Simulation summary

| Formula | Symmetry | System | Functional | Remark | Result |
|---|---|---|---|---|---|
| Ba3Cr2S6 | R-3c | La substituting for Ba, 1 in 12 | r2SCAN+rVV10 | not the ground state; doubtful: it includes the strain energy of another functional's geometry | ΔE_sub -0.50 eV |
| ZrTi4Ir | C2/m, No. 12 | (010) surface plane, 4.5 Å thick film | GGA-PBEsol | - | calculated VBM–CBM gap 0.00 eV |
| Zn2TaNb3N8 | R-3m, No. 166 | - | PBEsol+DMFT | - | calculated VBM–CBM gap 0.65 eV |
| SrCaO2 | P4/mmm, No. 123 | substitutional P on the O site (P_O) (next to 2 Ca and 4 Sr), 1/16 substitution | r2SCAN meta-GGA | - | a-axis length 3.598 Å; lattice parameter c 5.051 Å; mean dopant–neighbour distance over the 6 closest atoms 2.721 Å; change in average atomic volume 4.889 % |